## lithium tellurite (space group C2/c)
DFT-HSE06 results
computed direct gap Eg^dir: 4.92 eV
computed band-gap energy (incl. SOC): 4.75 eV
computed direct band gap with SOC: 4.92 eV

## BaLaCuS3 (space group Pnma)
DFT-HSE06 results
computed direct gap Eg^dir: 2.12 eV
computed band-gap energy (incl. SOC): 2.12 eV

## RbMnSb (space group P4/nmm)
DFT-HSE06 results
computed direct gap Eg^dir: 1.75 eV
computed band-gap energy (incl. SOC): 1.65 eV

## NaPmS2 (space group R-3m)
DFT-HSE06 results
remark: 4f levels left out
computed direct gap Eg^dir: 3.79 eV

## Na2AgSbCl8 (space group P2/m)
DFT-HSE06 results
computed direct gap Eg^dir: 1.30 eV
computed band-gap energy (incl. SOC): 0.90 eV
computed direct band gap with SOC: 1.29 eV

## LiCrP2O7 (space group P21)
DFT-HSE06 results
computed direct gap Eg^dir: 4.80 eV

## ZnF6 (space group P-1)
DFT-HSE06 results
computed direct gap Eg^dir: 3.70 eV
computed band-gap energy (incl. SOC): 3.70 eV

## Cd(BF4)2 (space group C2/c)
DFT-HSE06 results
computed direct gap Eg^dir: 8.24 eV
computed band-gap energy (incl. SOC): 8.24 eV

## Mg4TeSe2S (space group P-4m2)
GW (G0W0 from r²SCAN) results
computed direct gap Eg^dir: 3.99 eV
quasiparticle renormalization factor Z at the VBM: 0.79
quasiparticle residue at the bottom of the conduction band: 0.82
computed band-gap energy (incl. SOC): 3.75 eV
computed direct band gap with SOC: 3.75 eV

## Mg2H3F (space group Cmcm)
DFT-HSE06 results
computed direct gap Eg^dir: 5.69 eV
computed band-gap energy (incl. SOC): 5.36 eV

## Cs2CaZn2S4 (space group C2/m)
r²SCAN+rVV10 results
computed direct gap Eg^dir: 3.10 eV

## NaPtVO5 (space group C2/c)
DFT-HSE06 results
computed direct gap Eg^dir: 0.36 eV

## K3Ac3HfS8 (space group R-3m)
r²SCAN+rVV10 results
computed direct gap Eg^dir: 2.57 eV
computed band-gap energy (incl. SOC): 2.52 eV

## C19H16ClNO (space group P-1)
DFT-HSE06 results
computed direct gap Eg^dir: 2.83 eV
computed band-gap energy (incl. SOC): 2.70 eV

## CaFeZn2H8 (space group P-3)
DFT-r2SCAN results
computed direct gap Eg^dir: 2.22 eV

## carbon dioxide (space group P42/mnm)
r²SCAN+rVV10 results
computed direct gap Eg^dir: 7.70 eV

## KPu2Br8 (space group P-1)
DFT-HSE06 results
computed direct gap Eg^dir: 0.26 eV

## C6H16Cu2F4N2O6P2 (space group P21/c)
DFT-HSE06 results
computed direct gap Eg^dir: 4.99 eV

## MgNi2Cl6 (space group C2/m)
DFT-HSE06 results
computed direct gap Eg^dir: 4.42 eV

## KTlPbS2 (space group C2/m)
r²SCAN+rVV10 results
computed direct gap Eg^dir: 1.31 eV
computed band-gap energy (incl. SOC): 1.21 eV

## RaPa(PO4)2 (space group C2/c)
DFT-r2SCAN results
computed direct gap Eg^dir: 1.18 eV
computed band-gap energy (incl. SOC): 0.96 eV

## KTl3U2S6 (space group C2/m)
DFT-HSE06 results
computed direct gap Eg^dir: 1.96 eV

## lithium metaarsenite (space group P21/c)
r²SCAN+rVV10 results
computed direct gap Eg^dir: 4.25 eV

## Ba6Sn7S20 (space group C2/c)
DFT-HSE06 results
computed direct gap Eg^dir: 2.57 eV
computed band-gap energy (incl. SOC): 2.55 eV
computed direct band gap with SOC: 2.55 eV

## CaEu(OH)2Br2 (space group P3m1)
DFT-HSE06 results
computed direct gap Eg^dir: 2.81 eV

## C12H16Cl2O3S (space group P-1)
DFT-HSE06 results
computed direct gap Eg^dir: 5.12 eV
computed band-gap energy (incl. SOC): 5.04 eV

## RbInAl2Br8 (space group R-3)
DFT-HSE06 results
computed direct gap Eg^dir: 4.49 eV
computed band-gap energy (incl. SOC): 4.37 eV

## CaCdSi2O6 (space group P-1)
DFT-HSE06 results
computed direct gap Eg^dir: 5.43 eV
computed band-gap energy (incl. SOC): 5.31 eV

## RaPbI4 (space group C2/m)
DFT-HSE06 results
computed direct gap Eg^dir: 3.52 eV
computed band-gap energy (incl. SOC): 2.72 eV
computed direct band gap with SOC: 2.91 eV

## SrZn(AsO4)(OH) (space group P212121)
DFT-HSE06 results
computed direct gap Eg^dir: 4.87 eV
computed band-gap energy (incl. SOC): 4.87 eV

## TaOBr2Cl (space group C2/m)
DFT-HSE06 results
computed direct gap Eg^dir: 3.48 eV
computed band-gap energy (incl. SOC): 3.34 eV
computed direct band gap with SOC: 3.34 eV

## Ba2TiOF6 (space group Cc)
DFT-HSE06 results
computed direct gap Eg^dir: 5.86 eV
computed band-gap energy (incl. SOC): 5.85 eV